PBEsol run on Ag2SiS3 (Cc), at 8 GPa (remark: without LO-TO splitting) finished: highest phonon wavenumber at q = 0 (without LO–TO splitting) = 601 cm⁻¹
r2SCAN run on I4InKRb2 (P2/m, No. 10) finished: mean atomic volume = 47 Å³ per atom
PET-MAD-S 1.6 (machine-learned potential) run on Ba2Sb2Sr (P-3m1, No. 164) finished: enthalpy of formation = -1.3 eV atom⁻¹
TM run on BaP2Rh2 (I4/mmm, No. 139) finished: enthalpy of formation = -1.0 eV atom⁻¹
r2SCAN+D3(BJ) run on AsOF (Pna21), +3% uniaxial strain along [001], other dimensions held finished: lowest q = 0 optical phonon frequency ν_opt (minus sign if imaginary) = 48.99 cm⁻¹
r2SCAN run on BaGe6Ir2La (Amm2, No. 38), keeping the BaSrIr2Ge6 lattice finished: electronic DOS in a window of about ±0.2 eV centered on the Fermi energy = 0.318 states/eV per atom
rev-vdW-DF2 run on AsBiCd (P3m1, No. 156) finished: electronic DOS in a window of about ±0.4 eV centered on the Fermi energy = 0.410 states/eV per atom
SevenNet-0+D3(BJ) (machine-learned potential) run on ordered Cd0.8Hg0.2S0.6Te0.4 (R3m, No. 160) finished: enthalpy of formation = -0.4 eV atom⁻¹